According to revPBE+SOC, hexagonal CrNbS4 (space group P-6m2) (under 2 GPa) (remark: doubtful) has a density of states within about 0.2 eV of the Fermi level of 0.476 states/eV per atom.

At the DFT (PBE) level, MgCu3S4 (space group P4mm) (at 4 GPa) shows a density of states within about 0.2 eV of the Fermi level of 0.335 states/eV per atom.

At the DFT (PBE) level, monoclinic Ti2PtNiSi4 (space group Pm) (under biaxial strain of -0.8% in the (001) plane) shows a density of states within about 0.2 eV of the Fermi level of 0.385 states/eV per atom, an energy relative to the unstrained cell of 1.349 meV/atom and a mean in-plane stress, positive in tension of -1.483 GPa.

According to DFT (PBE), tetragonal TiMoRu2 (space group P4/mmm) (ε_[001] = +3%, uniaxial) has a density of states within about 0.2 eV of the Fermi level of 0.769 states/eV per atom, a mean Fermi velocity of 4.472 10⁵ m/s and a uniaxial stress, positive in tension of 5.438 GPa.

At the DFT (PBEsol) level, antifluorite Mg2Sn (under 1 GPa) shows a density of states within about 0.2 eV of the Fermi level of 0.065 states/eV per atom.

At the DFT-LDA level, hexagonal AuNiSn2 (space group P-6m2) (under biaxial strain of -2.4% in the (0001) plane) shows a density of states within about 0.2 eV of the Fermi level of 0.396 states/eV per atom.

At the DFT (PBE) level, monoclinic ordered Sn0.4Si0.6 (space group C2/m) (at the lattice parameters of Ge2Si3) shows a density of states within about 0.2 eV of the Fermi level of 0.085 states/eV per atom.

According to DFT (PBE), monoclinic Hf5CN4 (space group C2/m) (ε_[010] = -1.5%, uniaxial) has a density of states within about 0.2 eV of the Fermi level of 0.275 states/eV per atom, an energy relative to the unstrained cell of 3.417 meV/atom and a uniaxial stress, positive in tension of -6.176 GPa.

At the RPBE level, NiAgIn4 (space group I422) shows a density of states within about 0.2 eV of the Fermi level of 0.497 states/eV per atom.

At the DFT (PBEsol) level, orthorhombic CoFe2 (space group Fmmm) (under biaxial strain of -1% in the (001) plane) shows a density of states within about 0.2 eV of the Fermi level of 0.719 states/eV per atom, a mean Fermi velocity of 3.738 10⁵ m/s, a spin polarisation near the Fermi level of -37.81 % and a largest spin moment on one atom of 2.503 μB.

According to DFT-LDA, rhombohedral Mn2Ir4HgGe (space group R-3m) has a density of states within about 0.2 eV of the Fermi level of 0.602 states/eV per atom, a spin polarisation near the Fermi level of 83.95 % and a largest spin moment on one atom of 3.218 μB.

According to rev-vdW-DF2, a nanosheet of NbO2 (-1.6% uniaxial strain along the shortest lattice vector) (remark: doubtful: the cells may differ in a second way, such as a distortion that only some of them made, so their differences needn't come from the stated change) has a density of states within about 0.2 eV of the Fermi level of 0.513 states/eV per atom, an energy relative to the unstrained cell of -2.499 meV/atom and a uniaxial stress, positive in tension of -1.279 N/m.

At the DFT-LDA level, PbWS3Se (space group P3m1) (at 3 GPa) shows a density of states within about 0.2 eV of the Fermi level of 0.618 states/eV per atom.

According to DFT-LDA, MoVS2Se2 (space group P-6m2) (-0.75% biaxial strain in the (0001) plane) has a density of states within about 0.2 eV of the Fermi level of 0.511 states/eV per atom, a spin polarisation near the Fermi level of -22.81 % and a largest spin moment on one atom of 0.415 μB.

According to DFT (PBEsol), rhombohedral InCu3O2 (space group R-3m) has a density of states within about 0.2 eV of the Fermi level of 0.078 states/eV per atom.

At the DFT (PBE) level, orthorhombic TeMoO6 (space group Amm2) (remark: doubtful) shows a density of states within about 0.2 eV of the Fermi level of 0.182 states/eV per atom.